Simulation summary

[r2SCAN+rVV10] In3 Pa1 Se8 Y3 (R3̄m, rhombohedral): average Bader volume of Y = 15.3 Å^3, average Bader volume of In = 29.8 Å^3, average Bader volume of Pa = 21.2 Å^3, average Bader volume of Se = 35.9 Å^3
[DFT-r2SCAN] O7 P2 Sb1 (Pna2₁, orthorhombic): average Bader volume of Sb = 13.2 Å^3, average Bader volume of P = 2.8 Å^3, average Bader volume of O = 15.9 Å^3